Computed values

With GGA-PBEsol, we obtain for Ni$_8$Mo in I4/mmm, No. 139 a density of electronic states g(E) within roughly 0.4 eV on either side of the Fermi level of 1.261 states/eV per atom.
With HSE, we obtain for YAuBi2 in C2/m a density of electronic states g(E) within roughly 0.4 eV on either side of the Fermi level of 0.314 states/eV per atom.
Calculations on the neutral tin vacancy in Sn$_2$MoNb$_5$ in P-4m2, No. 115 (32-atom cell) with GGA-PBEsol yield a density of electronic states g(E) within roughly 0.4 eV on either side of the Fermi level of 1.061 states/eV per atom.
Calculations on strontium on the tantalum site in TaSi$_2$ in P3$_2$12, No. 153 (1 in 9) with r²SCAN yield a density of electronic states g(E) within roughly 0.4 eV on either side of the Fermi level of 0.265 states/eV per atom.
With HSE, we obtain for a neutral zinc antisite on the magnesium site (next to 8 Mg and 4 Zn) in In$_2$ZnMg$_5$ in C2/m, No. 12 (32-atom cell) a density of electronic states g(E) within roughly 0.4 eV on either side of the Fermi level of 0.332 states/eV per atom.
Calculations on the neutral copper vacancy (next to 8 Cu and 4 Rh) in Cu$_6$PdRh in P4/mmm, No. 123 (32-atom cell) with GGA-PBEsol yield a density of electronic states g(E) within roughly 0.4 eV on either side of the Fermi level of 0.729 states/eV per atom.
Calculations on silicon on the gallium site (11-fold site) in Ga$_5$IrTi in P4/mmm, No. 123 (5% Si) with GGA-PBEsol yield a density of electronic states g(E) within roughly 0.4 eV on either side of the Fermi level of 0.464 states/eV per atom.
Calculations on indium on the aluminum site in AlAg$_3$La in I4mm, No. 107 (1 in 5) with r²SCAN yield a density of electronic states g(E) within roughly 0.4 eV on either side of the Fermi level of 0.686 states/eV per atom.
With GGA-PBEsol, we obtain for copper on the manganese site in Al$_4$FeMn in P4/mmm, No. 123 (1 in 4) a density of electronic states g(E) within roughly 0.4 eV on either side of the Fermi level of 0.491 states/eV per atom, a spin polarisation near the Fermi level of -30.64 %, a total spin moment m$_s$ of the cell of 2.444 Bohr magnetons and a maximum site-projected spin moment of 0.971 Bohr magnetons.
With GGA-PBEsol, we obtain for SnNi$_2$La$_2$ in P2/m, No. 10 a density of electronic states g(E) within roughly 0.4 eV on either side of the Fermi level of 0.745 states/eV per atom.
Calculations on a neutral Zn-on-Ag antisite in Au4AgZn2Al in R-3m (32-atom cell) with BEEF-vdW yield a density of electronic states g(E) within roughly 0.4 eV on either side of the Fermi level of 0.263 states/eV per atom.
Calculations on La2Ni3Ga2 in P21/m with r²SCAN yield a density of electronic states g(E) within roughly 0.4 eV on either side of the Fermi level of 0.654 states/eV per atom.
With HSE, we obtain for Ga substituting for Pb (site 2 of 2) in LiIrPb2O6 in R3 (1 in 8) a density of electronic states g(E) within roughly 0.4 eV on either side of the Fermi level of 0.325 states/eV per atom.
Calculations on zinc on the aluminum site in AlWBa$_2$O$_6$ in Fm-3m, No. 225 (1 in 4) with r²SCAN+SOC yield a density of electronic states g(E) within roughly 0.4 eV on either side of the Fermi level of 0.343 states/eV per atom.
Calculations on Hf3Zr3IrSb2 in P31m with r²SCAN yield a density of electronic states g(E) within roughly 0.4 eV on either side of the Fermi level of 0.677 states/eV per atom.
With r²SCAN+rVV10, we obtain for WSnTe4 in P1 a density of electronic states g(E) within roughly 0.4 eV on either side of the Fermi level of 0.506 states/eV per atom, a G$_{VRH}$ of 14.13 GPa, a Young's modulus (Voigt–Reuss–Hill average) of 37.30 GPa and a Hill-averaged Poisson ratio of 0.320.
Calculations on the neutral copper vacancy (14-fold site) in Cu$_5$Pd$_5$B$_2$ in F-43m, No. 216 (24-atom cell) with HISS yield a density of electronic states g(E) within roughly 0.4 eV on either side of the Fermi level of 0.247 states/eV per atom.
With HSE, we obtain for manganese on the nickel site (site 1 of 2) in Ni$_6$PdFe in P-6m2, No. 187 (1 in 18) a density of electronic states g(E) within roughly 0.4 eV on either side of the Fermi level of 0.287 states/eV per atom, a spin polarisation near the Fermi level of -33.96 %, a total spin moment m$_s$ of the cell of 29.46 Bohr magnetons and a maximum site-projected spin moment of 3.986 Bohr magnetons.
With r²SCAN, we obtain for Rh$_2$CaGe$_2$ in I4/mmm, No. 139 a density of electronic states g(E) within roughly 0.4 eV on either side of the Fermi level of 0.332 states/eV per atom.
With PBEsol+SOC, we obtain for Co$_7$Rh$_5$ in P3m1, No. 156 a density of electronic states g(E) within roughly 0.4 eV on either side of the Fermi level of 1.237 states/eV per atom, a maximum site-projected spin moment of 1.881 Bohr magnetons and a magnitude of the largest atomic orbital magnetic moment of 0.096 Bohr magnetons.
Calculations on Zr$_5$Hf$_3$N$_8$ in R-3m, No. 166 with r²SCAN+SOC yield a density of electronic states g(E) within roughly 0.4 eV on either side of the Fermi level of 0.313 states/eV per atom.
With HSE, we obtain for platinum on the nickel site (site 3 of 3) in Ni$_5$Pd in P-3m1, No. 164 (20% Pt) a density of electronic states g(E) within roughly 0.4 eV on either side of the Fermi level of 0.335 states/eV per atom, a spin polarisation near the Fermi level of -25.18 %, a total spin moment m$_s$ of the cell of 4.349 Bohr magnetons and a maximum site-projected spin moment of 1.232 Bohr magnetons.
Calculations on Ru$_2$TaZrBa$_4$O$_{12}$ in R-3m, No. 166 with GGA-PBEsol yield a density of electronic states g(E) within roughly 0.4 eV on either side of the Fermi level of 0.296 states/eV per atom, a spin polarisation near the Fermi level of -62.54 %, a max. Γ phonon freq. (computed cell) of 787.3 cm⁻¹ and a maximum site-projected spin moment of 0.872 Bohr magnetons.
With r²SCAN-L, we obtain for substitutional palladium (12-fold site) in beta-W (1 in 32) a density of electronic states g(E) within roughly 0.4 eV on either side of the Fermi level of 0.477 states/eV per atom.